Simulation summary

[ωB97M-V//r2SCAN+rVV10] Si(100)-(2×1) with one NH2 and one H per dimer, all NH2 on the same side of the dimer row, reaction N-H* + HfCl4 → N-HfCl3* + HCl (first ligand exchange), 1.18 nm² slab cell (remark: not checked against measurements): reactant adsorption energy (negative if bound) = -2.04 eV, overall reaction energy, from separated reactants to separated products = 0.37 eV, E_rxn at the most stable site found (separated products vs. separated reactants) = -0.24 eV, pre-desorption reaction energy, from separated reactants to adsorbed products = -0.73 eV, desorption energy E_des (gaseous product) = 1.10 eV
[RPBE//r2SCAN+rVV10] β-Si3N4 (0001) surface with OH and NH densities of 6.0 and 6.0 nm⁻², respectively, reaction O-H* + Hf(NMe2)4 → O-Hf(NMe2)3* + HNMe2 (first ligand exchange), 1.50 nm² slab cell (remark: not checked against measurements): reactant adsorption energy (negative if bound) = 1.13 eV, overall reaction energy, from separated reactants to separated products = -0.54 eV, pre-desorption reaction energy, from separated reactants to adsorbed products = 0.19 eV, desorption energy E_des (gaseous product) = -0.73 eV
[HSE06-D3(BJ)//r2SCAN+rVV10] amorphous SiO2 with 1.4 free OH per nm², etch step (*O)3SiF + HCl(g) → (*O)2SiClF + *OH (HCl breaking the Si-O back bond), at the Si that starts bonded to F at 1.58, O at 1.62, O at 1.64 and O at 1.66 Å, whose 1.66 Å bond breaks, 1.45 nm² cell (remark: not checked against measurements; one patch of a glass that a learned potential made; one site of one small amorphous model; the surface is metastable, as it has a lower form): E_ads of the reactant (negative if bound) = -0.33 eV, E_rxn (product minus isolated reactants) = -1.22 eV, energy of reaction from isolated reactants to product at the most favorable site sampled = -1.33 eV
[RPBE//r2SCAN+rVV10] surface-fluorinated rutile-type SnO2(110) with an areal F density of 9.3 nm⁻², ligand transfer F* + AlCl(CH3)2 → CH3* + AlFCl(CH3), which hands CH3 to a top Sn atom (originally bonded to 5 O and 1 F), lateral cell area of 1.29 nm² (remark: not checked against measurements; its electronic state is in doubt; sensitive to the slab's thickness): reactant adsorption energy before reaction (negative means binding) = -1.07 eV
[rev-vdW-DF2//r2SCAN+rVV10] Cl-covered Si0.5Ge0.5(001)-(2×1) under −2.0% epitaxial strain, commensurate with Si, reaction SiH4(g) + Cl* → H* + SiH3Cl(g) (exchange with a surface group; the two bonds swap partners) at a surface Si atom, 2.36 nm² slab cell (remark: not checked against measurements; one random arrangement of the alloy): reactant adsorption energy (negative if bound) = -0.13 eV, overall reaction energy, from separated reactants to separated products = 0.01 eV, pre-desorption reaction energy, from separated reactants to adsorbed products = -0.03 eV, desorption energy E_des (gaseous product) = 0.03 eV
[HSE06-D3(BJ)//r2SCAN+rVV10] H-covered AlN(0001) surface, reaction NH3(g) + H* → NH2* + H2(g) (exchange with a surface group; the molecule's H atom bonds to the surface group's H atom, and the rest of the molecule stays on the surface) at a surface Al atom, θ(H) = 3/4, in-plane cell area 1.00 nm² (remark: not checked against measurements): reactant adsorption energy (negative if bound) = -2.74 eV, overall reaction energy, from separated reactants to separated products = -1.47 eV, pre-desorption reaction energy, from separated reactants to adsorbed products = -1.89 eV, desorption energy E_des (gaseous product) = 0.42 eV
[RPBE//r2SCAN+rVV10] otherwise hydrogen-terminated Ge(001) 2x1 surface, reaction Si2H6(g) → SiH3* + SiH3* (dissociative adsorption) at the two atoms of one dimer (bare Ge and bare Ge), 2.56 nm² slab cell (remark: not checked against measurements): reactant adsorption energy (negative if bound) = 0.19 eV, energy change on going from the separated reactants to the product = -1.19 eV
[RPBE//r2SCAN+rVV10] pristine amorphous HfO2 surface, etch step *Hf + *OH + HBr(g) → *Hf-Br + H2O(g) (HBr turning OH into H2O; once the site has reacted with 1 HBr), lateral cell area of 1.19 nm² (remark: not checked against measurements; one patch of a glass that a learned potential made): reactant adsorption energy before reaction (negative means binding) = -0.08 eV, net reaction energy including product desorption, relative to the separated reactants = 1.31 eV, reaction energy ΔE = E(separated products) − E(separated reactants), best site found = 0.64 eV, energy of the adsorbed product state with respect to the separated reactants = 1.04 eV
[r2SCAN+rVV10] F-covered amorphous Al2O3 (7.2 F atoms/nm²), ligand transfer F* + AlH(CH3)2 → H* + AlF(CH3)2, which hands H to a top Al atom (originally bonded to 2 O and 2 F), lateral cell area of 1.11 nm² (remark: not checked against measurements; one patch of a glass that a learned potential made; the surface is metastable, as it has a lower form): reactant adsorption energy before reaction (negative means binding) = -1.87 eV, net reaction energy including product desorption, relative to the separated reactants = -0.14 eV
[HSE06-D3(BJ)//r2SCAN+rVV10] otherwise clean GaAs(110) surface, reaction AsH3(g) + CH3* → AsH2* + CH4(g) (exchange with a surface group; the molecule's H atom bonds to the surface group's C atom, and the rest of the molecule stays on the surface) at a surface Ga atom, neighbouring As atom carrying H, lateral cell area 1.35 nm² (remark: not checked against measurements): reactant adsorption energy (negative if bound) = -0.93 eV, overall reaction energy, from separated reactants to separated products = -0.70 eV, pre-desorption reaction energy, from separated reactants to adsorbed products = -0.95 eV, desorption energy E_des (gaseous product) = 0.25 eV
[rev-vdW-DF2//r2SCAN+rVV10] hydroxylated m-ZrO2(-111) with 4.5 bridging OH groups per nm², reaction O-H* + SiCl4 → O-SiCl3* + HCl (first ligand exchange), 1.33 nm² slab cell (remark: not checked against measurements): reactant adsorption energy (negative if bound) = -1.57 eV, overall reaction energy, from separated reactants to separated products = -0.99 eV, E_rxn at the most stable site found (separated products vs. separated reactants) = -1.06 eV